Computed values

Q: What does DSH+SOC give for Se_{Te}[0] in Pb4SSe2Te (R3m) (32-site supercell) (remark: doubtful: the cells may differ in a second way, such as a distortion that only some of them made, so their differences needn't come from the stated change)?
A: The calculated largest Eg near the Fermi energy is 0.228 eV and the calculated gap between the highest occupied and lowest unoccupied levels is 0.228 eV.

Task: estimate the DFT-LDA result for MgRuIn2 (Cmcm).
Answer: density of states within about 0.2 eV of the Fermi energy 0.312 states/eV per atom

Task: estimate the r2SCAN+SOC result for the (010) surface of Ru3GaAl2 (Cmmm) (film thickness 6.3 Å).
Answer: surface formation energy 2.5 J/m^2

Task: estimate the DFT (PBEsol) result for the (100) surface of Y8Ti (I4/mmm) (film thickness 10.4 Å).
Answer: vacuum work function 3.0 eV

Q: What does r2SCAN meta-GGA give for the (10-10) surface of PtNi2Al3 (P-3m1) (film thickness 7.2 Å)?
A: The mean nearest-neighbor separation is 2.437 angstrom, the slab thickness between the outermost nuclei is 5.939 angstrom and the closest atom–atom distance is 2.349 angstrom.

Q: What does r2SCAN meta-GGA give for a neutral Cd vacancy (site 1 of 2) in CdHg2Te3 (P3m1) (36-atom cell)?
A: The mean outward relaxation of the nearest neighbours around the defect is -0.235 angstrom and the maximum host-atom displacement is 0.320 angstrom.

Q: What does r2SCAN meta-GGA give for V_{Cu}[0] in NbRhCu4 (F-43m) (24-site supercell)?
A: The density of states within about 0.4 eV of the Fermi energy is 0.415 states/eV per atom.

Task: estimate the DFT (PBEsol) result for a sheet of SnGeSe4.
Answer: VBM depth below vacuum 5.8 eV